Calculated properties

Q: What does PBEsol ΔSCF on r2SCAN+rVV10 geometries give for an F atom (bonded to Si, and to Hf of the surface; one of 2 alike) of intact adsorbed SiF4 on fluorinated monoclinic HfO2(001), with 7.6 bridging F per nm² (coverage 0.95 per nm²) (remark: its lab check passed, but had no case like this; one of several forms of this termination; the surface is metastable, as it has a lower form; at best metastable, as a reacted form is lower)?
A: The BE(F 1s) relative to E_vac of the surface prior to adsorption (single-line experimental calibration) is 691.39 eV.

Q: What does transition-state theory on r2SCAN+rVV10 give for the reaction O-Sn(OMe)3* + H2O → O-Sn(OH)(OMe)2* + MeOH (co-reactant's ligand exchange; following O-H* + Sn(OMe)4 → O-Sn(OMe)3* + MeOH; the grafted Sn is bonded to one O and one OH of the surface) on SiO2(101) (α-cristobalite, 4.9 single silanols/nm²) (1.63 nm² cell) (remark: this method missed its lab check on barriers; the products lie above the transition state)?
A: The log_10 k(100 °C) for barrier crossing by the adsorbed reactant (k in s⁻¹) is 9.3, the log_10 k(200 °C) for barrier crossing by the adsorbed reactant (k in s⁻¹) is 10.1, the log_10 k(300 °C) for barrier crossing by the adsorbed reactant (k in s⁻¹) is 10.6 and the log_10 k(400 °C) for barrier crossing by the adsorbed reactant (k in s⁻¹) is 11.0.

Task: estimate the r2SCAN molecular dynamics result for the recoil ejection of F from the surface of amorphous Al2O3 with fluorine, reconstructed (kick along the outward normal to the F atom, which has 2 F-Al bonds to the surface and lies 1.58 Å below the highest atom, 1.11 nm² cell at 0 K, one trajectory after a recoil of 9.44 eV) (remark: a learned potential made the glass).
Answer: local magnetic moment in the atomic spheres of the F at 5.63 fs 0.00 μB, local magnetic moment in the atomic spheres of the F at 11.9 fs 0.00 μB, local magnetic moment in the atomic spheres of the F at 17.93 fs 0.00 μB, local magnetic moment in the atomic spheres of the F at 26.36 fs 0.00 μB, local magnetic moment in the atomic spheres of the F at 36.29 fs 0.31 μB and local magnetic moment in the atomic spheres of the F at 47.66 fs 0.43 μB

Q: What does rev-vdW-DF2 give for the SiH3SiHSiH3/NiSi(111) adsorption system (Ni/Si-terminated, 1.7 CH2CHCH2/nm² preadsorbed) (1.16 nm² cell) (remark: this method missed its lab check on clean surfaces)?
A: The formation energy referenced to gas-phase SiH4 and H2 is -1.18 eV and the change in adsorption energy relative to the clean surface (positive = weaker binding) is -0.01 eV.

Q: What does HISS give for an oxygen vacancy defect neighboring a carbon-for-oxygen substitution in monoclinic Ga2O3 (on the O site with 3 Ga neighbours at a mean 1.91 Å and the O site with 4 Ga neighbours at a mean 2.01 Å, net spin 0 μB at charge +2 and 1 μB at charge +1, in a metastable form at charge +2) (remark: one charge is never the lowest (negative U); such values missed their lab check)?
A: The Franck–Condon relaxation energy in charge state +2 after a vertical transition from charge state +1 is 1.02 eV, the S (q = +2, from the q = +1 geometry) is 22, the effective phonon energy ħΩ in charge state +2, along the +2/+1 configuration coordinate is 40 meV, the Franck–Condon relaxation energy in charge state +1 after a vertical transition from charge state +2 is 1.03 eV, the S (q = +1, from the q = +2 geometry) is 22 and the effective phonon energy ħΩ in charge state +1, along the +2/+1 configuration coordinate is 40 meV.

Q: What does DD-PBE0 on HSE06 geometries give for Ti on Zr's site next to interstitial F in monoclinic ZrO2 (P21/c) (charge -2, spin 1/2, about C1 symmetry, nucleus: O with 3 Zr at 2.13 to 2.20 Å and 1 Ti at 2.30 Å, 2.3 Å from the atom with the most spin)?
A: The ¹⁷O isotropic hyperfine coupling constant is -1.91 MHz, the anisotropic ¹⁷O hyperfine coupling constant b (A∥ = a + 2b) is -1.57 MHz, the oxygen-17 quadrupole coupling constant (QCC) is 0.65 MHz and the atomic spin population (Voronoi partitioning) is 0.011 electrons.

Q: What does PBEsol on HSE06 geometries give for an interstitial calcium atom in Si-I (charge 0, spin 1, about C3v symmetry, nucleus: Si with 4 Si at 2.33 to 2.49 Å and 1 Ca at 2.82 Å, 2.82 Å from the atom with the most spin, mean of 3 alike) (remark: probably depends on the cell's size)?
A: The atomic spin population (Voronoi partitioning) is 0.061 electrons.

Task: estimate the r2SCAN on HSE06 geometries result for an indium-for-gallium substitution neighboring a calcium-for-gallium substitution in wurtzite GaN (No. 186) (charge 0, spin 1/2, about C1 symmetry, nucleus: In with 4 N at 2.07 to 2.12 Å, part of the defect, 4.89 Å from the atom with the most spin).
Answer: ¹¹⁵In nuclear quadrupole coupling constant -89.3 MHz and atomic spin population (Voronoi partitioning) 0.000 electrons

Task: estimate the ωB97M-V//r2SCAN+rVV10 result for the reaction PH3(g) → PH2* + H* (dissociative adsorption; PH2 goes to the Ga atom and H to the As atom) at two bonded surface atoms (bare Ga and bare As) on clean GaAs(110), strained by −3.0% in its plane (1.27 nm² cell) (remark: not checked against measurements).
Answer: adsorption energy of the reactant before it reacts (negative values mean binding) -0.76 eV and reaction energy ΔE, separated reactants → product -0.45 eV

Task: estimate the rev-vdW-DF2//r2SCAN+rVV10 result for the etch step (*Ge)3GeCl + Cl2(g) → (*Ge)2GeCl2 + *GeCl (Cl2 breaking the Ge-Ge back bond) on H-covered Ge(111) with one adatom bound to each topmost Ge (1.25 nm² cell) (remark: not checked against measurements; a ligand bridges two atoms, which the equation doesn't show; other bonds change too).
Answer: ΔE (separated reactants → product) -0.66 eV

Q: What does r2SCAN+rVV10//rev-vdW-DF2 give for the Si-precovered Mo(110) slab (11.4 Si atoms/nm²) with adsorbed Mo(acac)3 (1.75 nm² cell, acac: acetylacetonate) (remark: the same calculation in rev-vdW-DF2 missed its lab check on clean surfaces; it binds differently on the clean surface)?
A: The change in adsorption energy relative to the clean surface (positive = weaker binding) is 5.21 eV.

Q: What does PBEsol give for diffusion of carbon-site sulfur via carbon vacancies in C (No. 227) (path: the lowest for long-range travel, charge 0)?
A: The migration energy barrier is 7.64 eV.

Task: estimate the harmonic transition-state theory on r2SCAN+rVV10//rev-vdW-DF2 result for CH3CH2OH(ads) → CH3CH2O(ads) + H(ads) on Ir(111) at a PF3 precoverage of 2.9 nm⁻² (1.03 nm² cell) (remark: the same calculation in rev-vdW-DF2 missed its lab check on clean surfaces' barriers).
Answer: log10 k_fwd (s⁻¹) at 200 °C 6.7, log10 k_fwd (s⁻¹) at 300 °C 7.7, log10 k_fwd (s⁻¹) at 400 °C 8.4 and log10 of the reverse reaction rate per site in s⁻¹ at unit coverages and 300 °C 8.5

Q: What does HSE06 ΔSCF on r2SCAN geometries give for an In atom (with a share of the trapped electrons; neighbours O at 2.17, 2.19, 2.19 and 2.36 Å; nearest metal In at 2.88 Å; 2.01 Å from the defect) at an O vacancy holding one H (charge -1; as H on metal; the missing O was bonded to 3 In; nearest metals In at 1.9 Å, In at 2.0 Å, In at 2.4 Å, In at 3.0 Å and Ga at 3.5 Å) in a-InGaZnO (In:Ga:Zn = 3:2:1) (remark: not checked against measurements; a learned potential made the glass; metals trap two of the electrons, and in HSE06 such forms are almost never as stable as charge +1; without the cell's charged background, about 0.2 eV higher per unit of positive charge)?
A: The In 3d core-level binding energy shift relative to the In average in the defect-free film is -0.23 eV.

Q: What does r2SCAN give for InAs (F-43m) with Ti replacing 3.12% of the In atoms (5.6×10²⁰ cm⁻³) (periodic array of neutral dopants, at the undoped r2SCAN+rVV10 lattice, site symmetry -42m, no spin-orbit coupling) (remark: not checked against measurements; another form is close in energy, and other methods may prefer it)?
A: The mean energy of the 2nd-lowest spin-majority Ti d-like level in the CB above the VB edge is 1.45 eV, the bottom of the second-lowest majority-spin Ti d level in the conduction band above the valence band edge is 1.01 eV, the maximum energy of the second-lowest majority-spin Ti d level within the conduction band above the VBM is 2.38 eV, the filling of the second-lowest majority-spin Ti d level in the conduction band is 0.0 % and the localisation on Ti of the next-to-lowest majority-spin Ti d level in the conduction band is 56 %.

Q: What does r2SCAN+rVV10 give for an antiparallel heterostructure with CdI2-type ZnCl2 as the upper layer and HfS2 as the lower layer, AbC AcB stacked (sites lettered from the bottom, anions in capitals, strained to a common lattice) (remark: not checked against measurements)?
A: The VBM at Γ relative to the vacuum level above is -6.566 eV, the proportion of the valence-band-edge state localised in layer 1 from the bottom is 100 %, the proportion of the valence-band-edge state localised in layer 2 from the bottom is 0.00 %, the CBM energy at the M point referenced to the top-surface vacuum level is -5.089 eV, the layer-projected weight of the conduction band minimum (CBM) on layer 1 from the bottom is 100 % and the layer-projected weight of the conduction band minimum (CBM) on layer 2 from the bottom is 0.00 %.

Task: estimate the r2SCAN result for N on O's site next to Y on Zr's site in HfZrO4 (Pc) (polar orthorhombic phase, Hf and Zr in alternate (001) planes, charge +2, at a 3-fold site of O, C1 symmetry, local vibrational mode: the only one) (remark: its lab check passed, but had no case like this; the structure may be metastable in r2SCAN).
Answer: harmonic vibrational frequency 937 cm⁻¹ and harmonic frequency ω with nitrogen-15 substituted for the defect's nitrogen-14 atom 916 cm⁻¹

Q: What does RPBE//r2SCAN+rVV10 give for the etch step CH3F(g) → CH3 (on 1 Ta) + F (on 1 Ta) (CH3F breaking its C-F bond) on bare cubic TaN(100), distorted (1.54 nm² cell) (remark: not checked against measurements; its electronic state is in doubt; the ideal slab's distortion is peculiar to this cell)?
A: The ΔE_ads before reaction (negative if bound) is 0.40 eV and the ΔE_rxn (separated reactants → product) is -2.33 eV.

Task: estimate the result of a mean-field microkinetic model on r2SCAN+rVV10//rev-vdW-DF2 (worse than guessing on published processes) for thermal ALD of Ru on Ru(0001) from Ru(CO)5, then NH3 (doses: 10 Pa for 2 s then 100 Pa for 10 s, with 5 s purges) (remark: this model missed its lab check; the model has no sink for the precursor's carbon, so any that stays limits growth; unlimited, CVD-like growth from an endless supply of gas).
Answer: net Ru GPC at 100 °C 0.16 atoms/nm²

Q: What does LAK on r2SCAN geometries give for the P63mc phase of ZnO incorporating 2.6×10²¹ Hf atoms per cm³ in place of 6.25% of its Zn atoms (periodic array of neutral dopants, at the undoped r2SCAN lattice, site symmetry 3m, no spin-orbit coupling) (remark: not checked against measurements; another form is close in energy, and other methods may prefer it)?
A: The Fermi level relative to the conduction band minimum in the rigid-band model of the undoped host with the same number of electrons is 2.376 eV and the electronic density of states at EF from the undoped band structure, rigidly filled with the same number of conduction electrons is 5e+21 per eV per cm³.

Task: estimate the HSE06 on r2SCAN geometries result for an O atom (bonded to 3 In; 3.14 Å from the defect) at interstitial H (charge -1; as a hydroxyl; nearest metals Zn at 2.3 Å, In at 2.6 Å, In at 2.6 Å, Zn at 2.9 Å and In at 3.0 Å) in a-InGaZnO (In:Ga:Zn = 4:1:1) (remark: such values missed their lab check; a learned potential made the glass; it may ionize in a larger cell; metals trap two of the electrons, and in HSE06 such forms are almost never as stable as charge +1).
Answer: C_Q (e²qQ/h) of ¹⁷O 4.68 MHz

Q: What does LAK on r2SCAN geometries give for a Ga atom (bonded to 4 O; 3.48 Å from the defect) at an O vacancy holding one H (charge -1; as H on metal; the missing O was bonded to 3 Ga; nearest metals Ga at 1.6 Å, Ga at 1.7 Å, Ga at 2.2 Å, Ga at 3.2 Å and Ga at 3.3 Å) in amorphous Ga-Zn-O with Ga:Zn = 5:1 (remark: such values missed their lab check; a learned potential made the glass; metals trap two of the electrons)?
A: The C_Q (e²qQ/h) of ⁷¹Ga is 18.6 MHz.

Task: estimate the RPBE//rev-vdW-DF2 result for Al(CH3)2Cl/Al3Ta(110) (Al-terminated, Al precoverage 17.2 nm⁻²) (1.4 nm² cell) (remark: the same calculation in rev-vdW-DF2 missed its lab check on clean surfaces).
Answer: surface binding energy of the adsorbate, Eb (negative if bound) -0.18 eV and change in adsorption energy relative to the clean surface (positive = weaker binding) 0.44 eV

Q: What does r2SCAN+rVV10 give for one Xe atom on free-standing graphene with a six-atom hole (one ring) (in its physisorption well)?
A: The size of the largest atomic magnetic moment antiparallel to the main moment, integrated over its PAW sphere is 0.58 μB and the largest local magnetic moment (magnitude, within the PAW sphere) is 0.58 μB.

Task: estimate the r2SCAN result for an O atom (bonded to 2 In, 1 Ga and 1 Zn; 2.57 Å from the defect) at an O vacancy holding one H (charge -1; as H on metal; the missing O was bonded to 1 In, 1 Ga and 1 Zn; nearest metals Ga at 1.6 Å, In at 1.9 Å, Zn at 1.9 Å, Ga at 3.2 Å and In at 3.5 Å) in amorphous InGaZnO4 (cooled at 3 K/ps) (remark: such values missed their lab check; a learned potential made the glass; metals trap two of the electrons, and in HSE06 such forms are almost never as stable as charge +1; includes a lasting rearrangement of the glass).
Answer: C_Q (e²qQ/h) of ¹⁷O 6.03 MHz and electric-field-gradient (EFG) asymmetry η 0.48

Q: What does HSE06 give for Be on Si's site in 4H-SiC (P63mc) (4H polytype, charge 0, spin 1, on the hexagonal site of Si, about Cs symmetry)?
A: The integrated spin density summed over all Be sites is 0.13 electrons, the integrated spin density summed over all C sites is 1.79 electrons and the integrated spin density summed over all Si sites is 0.08 electrons.